RbZnSb in #187 / r2SCAN+rVV10 / electron mass (in the ab plane) 0.067 m_e / electron mass (along c) 0.51 m_e
ZrV(PO4)2 in #12 / r2SCAN+U / electron mass (along b) 1.5 m_e / electron mass (along a) 3.4 m_e / electron mass (normal to the ab plane) 7.2 m_e
C20H12Cl2N2Pd in #2 / r2SCAN+rVV10 / electron mass (at 4° from [10−1]) 1.2 m_e / electron mass (at 16° from b) 3.0 m_e / electron mass (at 27° from the normal to the bc plane) 8.8 m_e
RbSiAsS4 in P21/m / r2SCAN+rVV10 / electron mass (along b) 0.28 m_e / electron mass (at 6° from a) 0.79 m_e / electron mass (at 6° from the normal to the ab plane) 10 m_e
AgPSe2 in P212121 / r2SCAN+rVV10 / electron mass (along a) 0.82 m_e / electron mass (along c) 1.2 m_e / electron mass (along b) 2.6 m_e
Ho2HgO4 in #12 / r2SCAN meta-GGA / electron mass (at 15° from a) 0.76 m_e / electron mass (along b) 1.2 m_e / electron mass (at 15° from the normal to the ab plane) 3.4 m_e
K2MgSnO4 in I-4 / r2SCAN meta-GGA / electron mass (in the ab plane) 0.47 m_e / electron mass (along c) 0.43 m_e
PbUO4 in Pbcm / r2SCAN meta-GGA / electron mass (along c) 14 m_e
Cs2Ce2Se3S in P3m1 / r2SCAN+rVV10 / electron mass (in the ab plane) 4.0 m_e / electron mass (along c) 3.2 m_e
Cs2SnSb2 in #72 / r2SCAN+rVV10 / electron mass (along c) 0.45 m_e / electron mass (along a) 5.4 m_e / electron mass (along b) 10 m_e
Cs2CdV2O6Cl2 in #8 / r2SCAN meta-GGA / electron mass (at 3° from the normal to the bc plane) 7.4 m_e / electron mass (along b) 11 m_e
Ruddlesden-Popper Rb2CdCl4 / r2SCAN+rVV10 / electron mass (in the ab plane) 0.42 m_e / electron mass (along c) 0.91 m_e
NaCd2AlSe4 in #121 / r2SCAN+rVV10 / electron mass (in the ab plane) 0.17 m_e / electron mass (along c) 0.19 m_e
Cs2Gd6N2Te7 in #12 / r2SCAN+rVV10 / electron mass (along b) 0.19 m_e / electron mass (at 19° from a) 5.4 m_e / electron mass (at 19° from the normal to the ab plane) 6.1 m_e
Bi3Mn2O7 in P21 / r2SCAN+U / electron mass (along b) 0.82 m_e / electron mass (along a) 0.88 m_e
KYMnS3 in #63 / r2SCAN+rVV10 / electron mass (along a) 2.1 m_e / electron mass (along c) 2.2 m_e / electron mass (along b) 18 m_e